{"compound": "WC-type NbN", "space_group": "P-6m2", "system": "neutral N vacancy, 36-atom cell, Nb-rich", "method": "rSCAN", "remark": "doubtful: it includes the strain energy of another functional's geometry", "formation energy [eV]": 2.09}
{"compound": "Ga5InP3As3", "space_group": "Cm", "method": "DFT-PBEsol", "formation energy [eV/atom]": -0.30}
{"compound": "VSeO4", "space_group": "P21/c", "system": "neutral vacancy on the Se sublattice, 48-atom cell", "method": "HSEsol", "theoretical gap between filled and empty levels [eV]": 1.817, "net spin moment of the cell [μB]": 4, "largest spin moment on one atom [μB]": 0.718}
{"compound": "2H-tungsten ditelluride", "system": "two-dimensional (2D) nanosheet, 2 layers", "method": "vdW-DF-cx", "ionization energy [eV]": 4.79}